Simulation summary

1. beta-AgGaO2: r2SCAN high-frequency edge of the phonon DOS 765 1/cm, frequency of the uppermost LO branch as q → 0 762 1/cm, arithmetic mean of the phonon frequencies 300 1/cm, Debye temp. (from avg. phonon frequency) 575 K, largest phonon band gap 150 1/cm, E_ZPE 55.8 meV atom⁻¹
2. tetragonal Pd5ZnSe [No. 123]: r2SCAN high-frequency edge of the phonon DOS 252 1/cm, arithmetic mean of the phonon frequencies 137 1/cm, Debye temp. (from avg. phonon frequency) 263 K, largest phonon band gap 0 1/cm, E_ZPE 25.5 meV atom⁻¹, c_V(298 K) 0.248 J/(g K)
3. α-MnO2: r2SCAN+U high-frequency edge of the phonon DOS 810 1/cm, arithmetic mean of the phonon frequencies 448 1/cm, Debye temp. (from avg. phonon frequency) 860 K, largest phonon band gap 36 1/cm, E_ZPE 83.4 meV atom⁻¹, c_V(298 K) 0.584 J/(g K)
4. rhombohedral BiZn2SbO6 [No. 146]: r2SCAN high-frequency edge of the phonon DOS 683 1/cm, frequency of the uppermost LO branch as q → 0 683 1/cm, arithmetic mean of the phonon frequencies 318 1/cm, Debye temp. (from avg. phonon frequency) 609 K, largest phonon band gap 26 1/cm, E_ZPE 59.0 meV atom⁻¹